DFT results

| compound | space group | expt. | theory | result |
|---|---|---|---|---|
| rhombohedral Mg4SnGe11Se24 | R3, rhombohedral | - | r²SCAN+rVV10 | density 5.01 g/cm³; energy above competing phases 39 meV/atom; cohesive energy 3.51 eV/atom |
| Sr4AcAsSe4 | P4/nmm | - | r²SCAN+rVV10 | density 5.18 g/cm³; energy above competing phases 9 meV/atom; cohesive energy 4.81 eV/atom |
| tetragonal Ti6Ni17Ge4Si3 | I4/mmm, tetragonal | - | DFT (r2SCAN) | density 7.61 g/cm³; energy above competing phases 90 meV/atom; cohesive energy 5.06 eV/atom; states at Fermi level 0.79 per eV per atom |
| orthorhombic GeSe (germanium(II) selenide) | Cmcm, orthorhombic | GeSe (Pnma): density = 5.6 g/cm³, cohesive energy = 642 kJ/mol (heats of formation) | r²SCAN+rVV10 | density 4.80 g/cm³; energy above competing phases 30 meV/atom; cohesive energy 3.59 eV/atom; states at Fermi level 0.07 per eV per atom |